crystal & case & theory & B-F distance (bond that the reaction forms) [Å] & B-F Mayer bond order (bond that the reaction forms) \\
\hline
pre-reaction complex of the gas-phase ligand exchange TaHF$_4$ + BH$_3$ → TaH$_2$F$_3$ + BH$_2$F & singlet & ωB97X-D3(BJ) & 3.01 & 0.00 \\